{"formula": "BaPdAuIn", "sg": "R3m", "xc": "r²SCAN", "resistivity–mean free path product along the worst axis [×10⁻¹⁶ Ω m²]": 43.1}